| formula | symmetry | system | method | result |
|---|---|---|---|---|
| Sr3Sc2Si3O12 | Ia-3d | - | HSE | calculated energy gap 5.51 eV |
| RhAuZn₂ | Fm3̄m, No. 225 | - | r²SCAN | D_calc 12.53 g/cc; energy relative to the most stable decomposition products 61 meV/atom; cohesive energy 3.30 eV per atom; density of states at the Fermi energy 0.53 per eV per atom |
| MgPt3 | Pm-3m | (111) surface | BEEF-vdW, on RPBE's structures | BEEF-vdW hydrogen adsorption energy E_ads -0.33 eV |
| LaCoAl | C2/m | - | r²SCAN | bulk modulus 60 GPa |